Compound & Case & Theory & Remark & Result \\
\hline
cyclo[C(CH$_{2}$CH$_{3}$)(SiI$_{3}$)CHCHCHCH]/δ-Ni$_{2}$Si(100), Ni-terminated (axes b < a < c) & - & rev-vdW-DF2 & this method missed its lab check & ΔE$_{ads}$ (negative for stable adsorption) -2.07 eV; formation energy ΔE$_{f}$ with respect to gaseous CH$_{4}$, SiH$_{4}$, HI and H$_{2}$ 2.94 eV \\
adsorbed H$_{2}$O on the distorted bare c-TaN(100) surface & molecular adsorption, coverage 0.65 nm⁻² & RPA@PBEsol//r²SCAN+rVV10 & not checked against measurements; the thin slab distorts; the surface is metastable, as it has a lower form; at best metastable, as a reacted form is lower in r2SCAN+rVV10 & binding energy to the surface (negative if bound) -0.83 eV \\
C$_{2}$H$_{4}$ on unpassivated, bare W(110) & molecular adsorption, coverage 0.88 nm⁻² & r²SCAN+rVV10 & this method missed its lab check & binding energy to the surface (negative if bound) -2.22 eV \\
CO$_{2}$ adsorbate on dimerized Si$_{0.5}$Ge$_{0.5}$(100), 2×1 reconstruction, every dimer atom carrying exactly one H & molecular adsorption, coverage 0.82 nm⁻² & r²SCAN+rVV10 & not checked against measurements; one random arrangement of the alloy & binding energy to the surface (negative if bound) -0.19 eV \\
SiH2I2 adsorbed on Si-terminated CoSi2(111) & - & RPBE//rev-vdW-DF2 & the same calculation in rev-vdW-DF2 missed its lab check & ΔE$_{ads}$ (negative for stable adsorption) 0.24 eV; E$_{form}$ (ref. HI(g), SiH$_{4}$(g), H$_{2}$(g)) -0.99 eV \\
TiBr4 adsorbed on a free monolayer of MoS2 & coverage 0.72 per nm², intact & ωB97M-V//r²SCAN+rVV10 & not checked against measurements & binding energy to the surface (negative if bound) -0.58 eV \\
PCl$_{3}$/anatase TiO$_{2}$(101) adsorption system with a bare substrate & molecular adsorption, coverage 0.86 nm⁻² & rev-vdW-DF2//r²SCAN+rVV10 & not checked against measurements; at best metastable, as a reacted form is lower in r2SCAN+rVV10 & binding energy to the surface (negative if bound) -0.59 eV \\
hydroxylated α-Al$_{2}$O$_{3}$(0001) (15.3 bridging OH per nm²) with adsorbed WOCl$_{4}$ & molecular adsorption, coverage 0.73 nm⁻² & RPBE-D3//r²SCAN+rVV10 & not checked against measurements; a bond of the surface opens & binding energy to the surface (negative if bound) -1.06 eV \\